Simulation summary

Within r2SCAN, an In atom (with a share of the trapped electrons; neighbours O at 2.09, 2.25 and 2.32 Å; H at 2.21 Å; nearest metal In at 2.88 Å; 1.92 Å from the defect) at an O vacancy holding one H (charge -1; as H on metal; the missing O was bonded to 3 In; nearest metals In at 1.9 Å, In at 2.2 Å, In at 2.4 Å, In at 2.5 Å and Ga at 3.6 Å) in amorphous indium gallium zinc oxide with an atomic ratio of In:Ga:Zn = 5:1:6 (remark: such values missed their lab check, which had only other elements; a learned potential made the glass; it may ionize in a larger cell; metals trap two of the electrons, and in HSE06 such forms are almost never as stable as charge +1; includes a lasting rearrangement of the glass) is found to have a ¹¹⁵In quadrupolar coupling constant C_Q of -372 MHz and an EFG tensor asymmetry of 0.52. The reaction Hf(acac)3* + F* + Sn(acac)2(g) → Hf(acac)4* + SnF(acac)(g) at a top Hf atom (originally bonded to 5 F and 1 O) on amorphous HfO2 film surface carrying 6.7 fluorine atoms per nm² (1.19 nm^2 surface supercell) was studied in RPBE//r²SCAN+rVV10 (remark: not checked against measurements; a state may be metastable; crowded by its periodic images; one patch of a glass that a learned potential made; the surface is metastable, as it has a lower form), where its energy of reaction for ligand uptake equals 1.07 eV. the gas-phase reaction Zr(SiH3)Cl3 → ZrCl3 + SiH3 was studied in r²SCAN-D4//PBE0-D3(BJ) (remark: not checked against measurements), where its bond dissociation enthalpy, ΔH_298 equals 217.5 kJ/mol. A carbon–hydrogen defect pair (C_O–H_i) in α-alumina (charge -1, atom: O with 4 Al at 1.80 to 2.08 Å, 2.6 Å from the defect) was studied in r2SCAN, where its ground-state Bader charge of O equals -1.68 e and its change in O Bader charge relative to the perfect crystal equals -0.01 e.